{"compound": "EtCpH adsorbed on Ni-terminated δ-Ni2Si(100) (axes b < a < c)", "system": "EtCpH: 1-ethylcyclopentadiene", "method": "r²SCAN+rVV10//rev-vdW-DF2", "remark": "the same calculation in rev-vdW-DF2 missed its lab check on binding energies", "G_ads (harmonic), 10 Pa, 200 °C [eV]": -1.05, "G_ads (harmonic), 10 Pa, 300 °C [eV]": -0.75, "G_ads (harmonic), 10 Pa, 400 °C [eV]": -0.46}
{"compound": "cyclo[C(CH3)(SiCl3)CHCHCHCH] adsorbed on Si-terminated PtSi(011) (axes b < a < c)", "method": "optB88-vdW//rev-vdW-DF2", "remark": "the same calculation in rev-vdW-DF2 missed its lab check on binding energies", "G_ads (harmonic), 10 Pa, 200 °C [eV]": -0.29, "G_ads (harmonic), 10 Pa, 300 °C [eV]": 0.02, "G_ads (harmonic), 10 Pa, 400 °C [eV]": 0.33}
{"compound": "Ru(acac)3 adsorbed on Al-terminated RuAl(100)", "system": "acac: acetylacetonate", "method": "r²SCAN+rVV10//rev-vdW-DF2", "remark": "the same calculation in rev-vdW-DF2 missed its lab check on binding energies", "G_ads (harmonic), 10 Pa, 200 °C [eV]": -1.70, "G_ads (harmonic), 10 Pa, 300 °C [eV]": -1.34, "G_ads (harmonic), 10 Pa, 400 °C [eV]": -0.97}
{"compound": "CO adsorbed on Si-terminated C54-TiSi2(111)", "method": "r²SCAN+rVV10//rev-vdW-DF2", "remark": "the same calculation in rev-vdW-DF2 missed its lab check on binding energies", "G_ads (harmonic), 10 Pa, 200 °C [eV]": -0.22, "G_ads (harmonic), 10 Pa, 300 °C [eV]": 0.01, "G_ads (harmonic), 10 Pa, 400 °C [eV]": 0.24}
{"compound": "CH2C(OH)CHCO adsorbed on the Ni(111) surface", "method": "optB88-vdW//rev-vdW-DF2", "remark": "the same calculation in rev-vdW-DF2 missed its lab check on binding energies", "G_ads (harmonic), 10 Pa, 200 °C [eV]": -0.88, "G_ads (harmonic), 10 Pa, 300 °C [eV]": -0.57, "G_ads (harmonic), 10 Pa, 400 °C [eV]": -0.27}
{"compound": "Al(CH3CH(CH2)CH3)2(Me-AMD) adsorbed on the Al/Sc-terminated Al3Sc(111) surface", "system": "Me-amd: N,N'-dimethylacetamidinate", "method": "rev-vdW-DF2", "remark": "this method missed its lab check on binding energies", "G_ads (harmonic), 10 Pa, 200 °C [eV]": 0.11, "G_ads (harmonic), 10 Pa, 300 °C [eV]": 0.45, "G_ads (harmonic), 10 Pa, 400 °C [eV]": 0.80}
{"compound": "AlCl adsorbed on the Mo(111) surface", "method": "rev-vdW-DF2", "remark": "this method missed its lab check on binding energies; some starts fell apart, so it may be short-lived", "G_ads (harmonic), 10 Pa, 200 °C [eV]": -2.32, "G_ads (harmonic), 10 Pa, 300 °C [eV]": -2.08, "G_ads (harmonic), 10 Pa, 400 °C [eV]": -1.84}
{"compound": "H2O adsorbed on W(110)", "method": "r²SCAN+rVV10//rev-vdW-DF2", "remark": "the same calculation in rev-vdW-DF2 missed its lab check on binding energies", "G_ads (harmonic), 10 Pa, 200 °C [eV]": 0.23, "G_ads (harmonic), 10 Pa, 300 °C [eV]": 0.44, "G_ads (harmonic), 10 Pa, 400 °C [eV]": 0.66}
{"compound": "AlCp adsorbed on Al/Ni-terminated NiAl(110)", "method": "r²SCAN+rVV10//rev-vdW-DF2", "remark": "the same calculation in rev-vdW-DF2 missed its lab check on binding energies", "G_ads (harmonic), 10 Pa, 200 °C [eV]": -1.62, "G_ads (harmonic), 10 Pa, 300 °C [eV]": -1.38, "G_ads (harmonic), 10 Pa, 400 °C [eV]": -1.14}
{"compound": "CO adsorbed on Si-terminated hexagonal MoSi2(10-11)", "method": "r²SCAN+rVV10//rev-vdW-DF2", "remark": "the same calculation in rev-vdW-DF2 missed its lab check on binding energies", "G_ads (harmonic), 10 Pa, 200 °C [eV]": -0.28, "G_ads (harmonic), 10 Pa, 300 °C [eV]": -0.05, "G_ads (harmonic), 10 Pa, 400 °C [eV]": 0.18}
{"compound": "O3 adsorbed on the Ir(111) surface", "method": "optB88-vdW//rev-vdW-DF2", "remark": "the same calculation in rev-vdW-DF2 missed its lab check on binding energies; some starts fell apart, so it may be short-lived", "G_ads (harmonic), 10 Pa, 200 °C [eV]": -1.51, "G_ads (harmonic), 10 Pa, 300 °C [eV]": -1.26, "G_ads (harmonic), 10 Pa, 400 °C [eV]": -1.02}
{"compound": "CH3CH2CH3 adsorbed on Cu(111)", "method": "r²SCAN+rVV10//rev-vdW-DF2", "remark": "the same calculation in rev-vdW-DF2 missed its lab check on binding energies", "G_ads (harmonic), 10 Pa, 200 °C [eV]": 0.65, "G_ads (harmonic), 10 Pa, 300 °C [eV]": 0.86, "G_ads (harmonic), 10 Pa, 400 °C [eV]": 1.07}
{"compound": "Si-terminated TiSi(210) (lattice constants b < c < a) with adsorbed SiBrCl3", "method": "rev-vdW-DF2", "remark": "this method missed its lab check on binding energies", "G_ads (harmonic), 10 Pa, 200 °C [eV]": 0.59, "G_ads (harmonic), 10 Pa, 300 °C [eV]": 0.84, "G_ads (harmonic), 10 Pa, 400 °C [eV]": 1.08}
{"compound": "cyclo[CH2CH2CH2CHCH] adsorbed on Al/Ir-terminated IrAl(110)", "method": "r²SCAN+rVV10//rev-vdW-DF2", "remark": "the same calculation in rev-vdW-DF2 missed its lab check on binding energies", "G_ads (harmonic), 10 Pa, 200 °C [eV]": -0.29, "G_ads (harmonic), 10 Pa, 300 °C [eV]": -0.01, "G_ads (harmonic), 10 Pa, 400 °C [eV]": 0.26}
{"compound": "Ni(CO)4 adsorbed on Ni/Si-terminated NiSi(111)", "method": "r²SCAN+rVV10//rev-vdW-DF2", "remark": "the same calculation in rev-vdW-DF2 missed its lab check on binding energies; some starts fell apart, so it may be short-lived", "G_ads (harmonic), 10 Pa, 200 °C [eV]": -0.06, "G_ads (harmonic), 10 Pa, 300 °C [eV]": 0.23, "G_ads (harmonic), 10 Pa, 400 °C [eV]": 0.52}
{"compound": "surface-bound CH3CH2CH3 on silicon-terminated Mo3Si(110)", "method": "r²SCAN+rVV10//rev-vdW-DF2", "remark": "the same calculation in rev-vdW-DF2 missed its lab check on binding energies", "G_ads (harmonic), 10 Pa, 200 °C [eV]": 0.69, "G_ads (harmonic), 10 Pa, 300 °C [eV]": 0.91, "G_ads (harmonic), 10 Pa, 400 °C [eV]": 1.12}